Simulation summary

silanol-terminated SiO2 (α-cristobalite, (101) face) with 4.9 single ≡Si–OH sites per nm², N atom (in a molecule with no bond to the surface; bonded to H and 2 Si; accepting an H bond from O) of intact adsorbed SiMe3(NHSiMe3), coverage 0.61 per nm² / HSE06 ΔSCF on r2SCAN+rVV10 geometries (remark: its lab check passed, but had no case like this) / N 1s core-electron binding energy (CEBE) from the adsorbate-free substrate's vacuum level on a scale anchored to one measured line: 403.59 eV
β-Si3N4(0001) with 6.0 NH2 and 6.0 NH per nm², surface N atom (bonded to H and Si, and to Ru of the adsorbate; accepting an H bond from N; level with the adsorbate-free surface's top heavy atom) beside the adsorbed product of the step N-H* + Ru(EtCp)2 → N-Ru(EtCp)* + EtCpH, coverage 0.67 per nm² / r2SCAN ΔSCF on r2SCAN+rVV10 geometries (remark: its lab check passed, but had no case like this; the product may have lower forms) / N 1s core-electron binding energy (CEBE) from the adsorbate-free substrate's vacuum level on a scale anchored to one measured line: 400.58 eV / ΔE_B(N 1s) relative to the substrate line: 0.16 eV / N 1s CLS in the initial-state approximation, relative to the substrate peak: 0.48 eV / ΔBE_final(N 1s) vs. substrate peak: -0.32 eV